DFT results

RPBE predicts that fluorite-type strontium chloride has a single-crystal elastic constant C33 of 59.3 GPa, a single-crystal elastic constant C44 of 6.2 GPa and a single-crystal elastic constant C66 of 6.2 GPa. Experiment gives it a C44 of 9.72 GPa.

RPBE predicts that hcp thulium has a bulk modulus B$_{0}$ of 42 GPa. In the lab, Tm (P63/mmc) shows a bulk modulus of 44.4 GPa (300 K).